Sr3V2Si3O12 [Ia-3d], ion: Li, by: interstitial, directions: 1
functional: a learned potential (on structures that it relaxed and DFT didn't)
MLIP migration barrier of interstitial Li along the lowest-energy path: 0.35 eV